Computed values

PET-OMAD-S (machine-learned potential) gives a neutral Te vacancy in Mo2SSe2Te (Pmn21) (24-atom cell, from the pure elements) (remark: doubtful: it includes the strain energy of another functional's geometry) a formation energy of 2.3 eV. r²SCAN gives a neutral Ni-on-Zr antisite in HfZrNi4 (F-43m) (24-atom cell, from the pure elements) a formation energy of -0.2 eV. r²SCAN predicts that a neutral boron interstitial in Hf5Sn3 (P6_3/mcm) (supercell of 32 atoms, under hafnium-rich conditions) has a formation energy of -2.3 eV. r²SCAN gives a neutral rhodium-on-cobalt antisite defect in Ti4RhCo (P4/mmm) (24-atom supercell, referenced to the pure elements) (remark: doubtful) a formation energy of -1.2 eV. LDA gives a neutral oxygen interstitial in In2GaP3 (Pmn2_1) (24-atom supercell, referenced to the pure elements) (remark: doubtful: it includes the strain energy of another functional's geometry) a formation energy of -2.2 eV. r2SCAN+SOC gives neutral interstitial strontium in SrCu2GeS4 (P3_221) (24-atom supercell, referenced to the pure elements) a formation energy of -0.7 eV. vdW-DF-cx gives a neutral iridium vacancy defect (next to 6 Fe and 6 Ir) in FeIr2 (P2_1/m) (supercell of 24 atoms, under iridium-rich conditions) (remark: doubtful: it includes the strain energy of another functional's geometry) a formation energy of 2.6 eV. r2SCAN+D3(BJ) gives a neutral Ga vacancy (site 3 of 6) in InGa6AsSb6 (P1) (42-atom cell, from the pure elements) a formation energy of 2.6 eV. vdW-DF-C09 gives a neutral In vacancy in Mg3Ni2In2 (R-3m) (28-atom cell, from the pure elements) (remark: doubtful: it includes the strain energy of another functional's geometry) a formation energy of 2.1 eV. MACE-MPA-0 (machine-learned potential) gives a neutral gallium vacancy defect (site 2 of 2) in MgGa2SnN4 (Pm) (32-atom supercell, referenced to the pure elements) a formation energy of 7.0 eV. r²SCAN predicts that a neutral lithium vacancy defect in LiFePb2O6 (R3) (40-atom supercell, referenced to the pure elements) (remark: doubtful) has a formation energy of 3.6 eV. vdW-DF-cx predicts that a neutral Ba vacancy in Ba2Pd4GaSb3 (P-4m2) (30-atom cell, from the pure elements) (remark: doubtful: it includes the strain energy of another functional's geometry) has a formation energy of 4.5 eV.